Crystal	System	Theory	Remark	Distance from Cl to the nearest host atom [Å]	Coordination number of Cl
one chlorine atom introduced into the amorphous TaC structure	lowest-energy site, averaged over cells	DFT (r2SCAN)	a most stable site has a host atom moved to another place, and a lower one may have been missed; a learned potential made the glass	2.53	6.3